DFT results

r2SCAN+rVV10 predicts that the band of the antisymmetric deformation of CH3 bonded to O (6 modes per cell) at the reacting site before the step O-H* + O-Hf(OMe)3* → (O)2Hf(OMe)2* + MeOH (earlier: Hf(OMe)4 monomer binds at O-H and loses OMe as MeOH) on a-SiO$_2$ with 4.1 surface OH sites per nm² (supercell cross-section 1.5 nm²) (remark: not checked against measurements; one small patch, and a learned potential made the glass) has an infrared intensity (per cell, field normal to the surface) of 4.4 km/mol.
PBEsol on HSE06 geometries predicts that the Ta–Zr complex (Ta$_{\mathrm{Hf}}$–Zr$_{\mathrm{Hf}}$) in polar orthorhombic HfO$_2$ in Pca2$_1$ (charge 0, spin 1/2, about C1 symmetry, nucleus: Zr with 7 O at 2.04 to 2.28 Å, part of the defect, 3.77 Å from the atom with the most spin) (remark: not checked against measurements; the electron may be partly the host's own) has a quadrupole coupling eQVzz/h of ⁹¹Zr of 17.4 MHz.
r²SCAN gives an In atom (bonded to 4 O; 3.31 Å from the defect) at an O vacancy with one H 3.4 Å away (charge -1; as H on metal; the missing O was bonded to 3 In and 1 Ga; the metals nearest to the vacant site are In at 1.5 Å, In at 2.0 Å, Ga at 2.2 Å, In at 3.3 Å and Ga at 3.6 Å) in indium gallium oxide (amorphous, 1 In per 1 Ga) (remark: not checked against measurements; a learned potential made the glass; metals trap two of the electrons, and in HSE06 such forms are almost never as stable as charge +1; without the cell's charged background, about 0.2 eV higher per unit of positive charge; with the core hole its sign may differ) an initial-state In 1s binding-energy shift (relative to its element's mean in the defect-free film) of 0.53 eV and an initial-state In 1s binding-energy shift (relative to the same atom without the defect) of 0.46 eV.
r2SCAN molecular dynamics gives the recoil ejection of Br from the surface of reconstructed amorphous Al$_2$O$_3$ with OH, then OH replaced by Br at 0.9 per nm² (Br atom 0.55 Å below the topmost atom, with 1 Br-Al bond to the surface, 6.992 eV recoil along the outward surface normal, 1.11 nm² cell, 0 K, single trajectory) (remark: the fragment may still share charge with the slab where its flight was stopped; a learned potential made the glass) a gain in potential energy (at 13.3 fs) of 0.64 eV, a gain in potential energy (at 26.8 fs) of 1.55 eV, a gain in potential energy (at 40.3 fs) of 2.36 eV, a gain in potential energy (at 56.8 fs) of 3.12 eV, a gain in potential energy (at 73.3 fs) of 3.64 eV and a gain in potential energy (at 92.8 fs) of 4.02 eV.
RPBE-D3//r2SCAN+rVV10 predicts that H$_2$O$_2$ on the bare (111) surface of bixbyite In$_2$O$_3$ (adsorbed without dissociation, 0.56/nm²) (remark: at best metastable, as a reacted form is lower in r2SCAN+rVV10) has an adsorption energy (negative if bound) of -0.89 eV.
RPBE on rescaled r2SCAN geometries gives an interstitial nitrogen atom paired with a substitutional sulfur atom on the ruthenium site in Ru in P6$_3$/mmc (96-atom host supercell, defects separated by 2.53 Å, no host atom adjacent to both, 5 ruthenium atoms next to the nitrogen) (remark: not checked against measurements; the interaction reaches far, so further shells and periodic images may matter) a binding energy (positive if they attract) of 0.934 eV.
r2SCAN on HSE06 geometries gives the Ge–Y complex (Ge$_{\mathrm{Al}}$–Y$_{\mathrm{Al}}$) in 2H-AlN (charge 0, spin 1/2, about C1 symmetry, nucleus: N with 3 Al at 1.87 to 1.91 Å and 1 Ge at 1.96 Å, 1.96 Å from the atom with the most spin) (remark: this charge is never the stable one; in a test radical the isotropic part was over 25% off the all-electron value) an isotropic ¹⁴N hyperfine coupling a of 58.7 MHz and an axial ¹⁴N hyperfine coupling b (A∥ = a + 2b) of 4.73 MHz.